Calculated properties

3C-SiC (F-43m), (110) surface | the study of adsorption in HSE06 (starting from r2SCAN's structures) | S adsorption energy (HSE06): -1.42 eV
intermetallic Ti₂VMo₂ (R3̄m) | DFT-r2SCAN | density ρ: 7.30 g/cm^3 | energy relative to the most stable decomposition products: 41 meV/atom | cohesive energy of the solid: 5.13 eV/atom | DOS(E_F): 1.10 per eV per atom
intermetallic Fe₅Co₄ (I4/mmm), (105) slab | DFT-r2SCAN | surface energy σ: 2.87 J/m²
Ca4Al2N (Cmmm) | DFT-r2SCAN | bulk modulus B: 49 GPa
TiScCN (R3m) | DFT-r2SCAN | E_form: -1.44 eV/atom
YZrRh2 (Fm-3m) | DFT-r2SCAN | calculated bandgap: 0.00 eV
bismuth silicon oxide (Bi₁₂SiO₂₀) (I23) | DFT-r2SCAN | density ρ: 9.08 g/cm^3 | energy relative to the most stable decomposition products: -13 meV/atom | cohesive energy of the solid: 4.16 eV/atom [lab value: density 9.2 g/cm³ (sillenite)]
ordered In₀.₈₇₅Al₀.₁₂₅Sb (F4̄3m), Cuᵢ | the study of a defect (r2SCAN+rVV10, against HSE06's band edges) | mid-gap defect formation energy in the most favourable chemical-potential limit: 1.24 eV | interstitial E_f at E_F = E_g/2 (elemental chemical potential): 1.13 eV
In₄Sb₂Se₉ (P2₁/m), (001) slab | r2SCAN+rVV10 | surface energy σ: 0.35 J/m²
Bi8In3Nb4MoO28 (P1), (010) surface | DFT-r2SCAN | surface energy σ: 0.85 J/m²
Ag2HgGeTe2Se2 (C2), interstitial Zn | a hydrogen-like model (on r2SCAN+rVV10's band mass) (remark: a hydrogen-like estimate) | donor ionization energy ΔE_D from the conduction band edge: 0.01 eV | ionization energy of the deepest defect level, measured from the nearer band edge: 0.03 eV
TlMo₆Se₈ (thallium molybdenum selenide) (R3̄) | DFT-r2SCAN | average volume per atom: 22.3 Å³/atom
ScNb₃C₄ (scandium niobium carbide) (Cmmm) | DFT-r2SCAN | surface energy γ of the lowest-energy face in its most stable termination: 1.52 J/m² | work function Φ for the most stable facet and termination: 3.53 eV
cadmium tin phosphide chalcopyrite | HSE06+D3 | magnetic moment: 0.00 μ_B/atom
Zr₃Si (zirconium silicide) (P4₂/n), compare: mixture | LDA against the same mixture relaxed again | LDA energy relative to the mixture of competing phases: 22 meV/atom
Ca₂IrO₅ (calcium iridium oxide) (Pnma) | r2SCAN+rVV10 | average volume per atom: 12.3 Å³/atom
ZrSeS (P3m1), (0001) slab | r2SCAN+D4 | surface energy σ: 0.12 J/m²
Ba₃SrMo₄O₁₆ (barium strontium molybdenum oxide) (P1) | DFT-HSE06 | magnetic moment: 0.00 μ_B/atom
BeZnSi₂N₄ (I4̄) | derived from a search for surface states (r2SCAN) (remark: may differ on a face or cut of like energy) | semilocal E_g(surface)/E_g(bulk): 79 %
TiTa₂N (titanium tantalum nitride) (P4/nmm) | DFT-r2SCAN | bulk modulus B: 219 GPa
La₄Bi₂S₉ (lanthanum bismuth sulfide) (Pnma), (201) slab | r2SCAN+rVV10 | surface energy σ: 0.82 J/m²
TiPt12In3 (P4/mmm), (001) surface | DFT-r2SCAN | surface energy σ: 1.63 J/m²
Hf₂Ti₃Si₄ (hafnium titanium silicide) (P2₁/c), (100) slab | DFT-r2SCAN | surface energy σ: 2.07 J/m²
HgAg₄Ge₂S₇ (Cc) | DD-RSH-CAM with spin-orbit coupling | calculated E_g^dir − E_g (DD-RSH-CAM): 0.07 eV